Calculated properties

La2Sn2O7 (space group Fd-3m); GGA-PBEsol; me*: 0.35 m_e